Compound  Symmetry  System  Method  Remark  Result
α-cristobalite SiO2(101) with 4.9 single silanols per nm²  -  reaction O-H* + SiMe2(OMe)2 → O-SiMe2(OMe)* + MeOH (first ligand exchange), 1.63 nm² cell  HSE06-D3(BJ)//r²SCAN+rVV10  r2SCAN+rVV10 missed its lab check on barriers; a higher saddle may lie on the way  Ea (from the adsorbed state) 1.27 eV; transition-state energy relative to the separated reactants 0.27 eV; reverse barrier from the adsorbed products 1.51 eV
reaction NiCp(NO)* → Ni(Cp)* + NO* on Al/Ni-terminated NiAl(110) precovered with 22.4 Ni per nm²  -  0.94 nm² of surface per periodic cell  r²SCAN+rVV10//rev-vdW-DF2  the same calculation in rev-vdW-DF2 missed its lab check on clean surfaces' barriers; the surface itself rearranges; may include the slab's own magnetism; the layer rearranges into a higher form than its reference, and a lower one may exist  TS energy vs. gas-phase reactant -3.40 eV
Ga2O3 in the amorphous phase  -  Ga atom (bonded to 5 O; to 4 O without the defect; 3.55 Å from the defect) at an O vacancy with one H 2.9 Å away (charge -1; as H on metal; the missing O was bonded to 3 Ga; the metals nearest to the vacant site are Ga at 1.3 Å, Ga at 1.6 Å, Ga at 2.6 Å, Ga at 3.5 Å and Ga at 3.5 Å)  HSE06 on r²SCAN geometries  such values missed their lab check; a learned potential made the glass; metals trap two of the electrons  C_Q (e²qQ/h) of ⁷¹Ga 32.5 MHz
Ru1 Si1  Pm-3m, #221  Fe substituting for Ru (Fe_Ru), element-rich limits at μi = μi(pure element) or where a vacancy formation energy reaches zero, other compounds neglected  optB86b-vdW on r²SCAN geometries  not checked against measurements  defect formation energy of dissolved Fe, Ru-rich chemical potentials, bulk Fe reference -0.01 eV; defect formation energy of dissolved Fe, Si-rich chemical potentials, bulk Fe reference -0.61 eV
Si  -  substitutional In dopant next to a substitutional Te dopant (In_Si–Te_Si), net spin moment: 0 μB for charge +1, 1 μB for charge 0  HISS  depends on the cell's size; such values missed their lab check  Franck–Condon shift dFC in charge state +1, from the geometry of charge state 0 0.04 eV; electron–phonon coupling strength (Huang–Rhys factor) in charge state +1, from the geometry of charge state 0 2.3; effective mode energy in charge state +1, one-dimensional +1/0 configuration coordinate 16 meV; Franck–Condon shift dFC in charge state 0, from the geometry of charge state +1 0.03 eV; electron–phonon coupling strength (Huang–Rhys factor) in charge state 0, from the geometry of charge state +1 2.0; effective mode energy in charge state 0, one-dimensional +1/0 configuration coordinate 13 meV
amorphous In-Ga-Zn oxide (In:Ga:Zn = 3:1:1)  -  Ga atom (bonded to 4 O; 3.75 Å from the defect) at an O vacancy (charge +2; the missing O was bonded to 3 In; nearest metals In at 2.2 Å, In at 2.5 Å, In at 3.1 Å, Ga at 3.5 Å and In at 3.5 Å)  DFT-r2SCAN  not checked against measurements; a learned potential made the glass; without the cell's charged background, about 0.2 eV higher per unit of positive charge; with the core hole its sign may differ  initial-state contribution to the Ga 1s binding energy shift from the average over Ga atoms in the defect-free film 0.34 eV; initial-state Ga 1s core-level binding energy shift relative to the same atom in the defect-free structure 0.39 eV
α-Al2O3  -  Mg substituting for Al next to Zr substituting for Al (Mg_Al–Zr_Al), charge -1, spin 1/2, about C1 symmetry, nucleus: O with 2 Al at 1.78 to 1.89 Å, 1 Mg at 1.98 Å and 1 Zr at 2.15 Å, 2.15 Å from the atom with the most spin  r²SCAN on HSE06 geometries  in a test radical the isotropic part was over 25% off the all-electron value  ¹⁷O hyperfine coupling (Axx + Ayy + Azz)/3 -9.98 MHz; A_dip(¹⁷O) (A∥ = A_iso + 2A_dip) -3.46 MHz
In-Ga-Zn oxide (amorphous, 5:1:3 metal atomic ratio)  -  O atom (bonded to 3 In; to 3 In and 1 Ga without the defect; 3.56 Å from the defect) at interstitial H (charge -1; as a hydroxyl; nearest metals In at 2.3 Å, Zn at 2.5 Å, In at 2.5 Å, In at 2.7 Å and Zn at 3.0 Å)  DFT-r2SCAN  not checked against measurements; a learned potential made the glass; metals trap two of the electrons, and in HSE06 such forms are almost never as stable as charge +1; includes a lasting rearrangement of the glass; without the cell's charged background, about 0.2 eV higher per unit of positive charge; with the core hole its sign may differ  initial-state contribution to the O 1s binding energy shift from the average over O atoms in the defect-free film -0.21 eV; initial-state O 1s core-level binding energy shift relative to the same atom in the defect-free structure -0.13 eV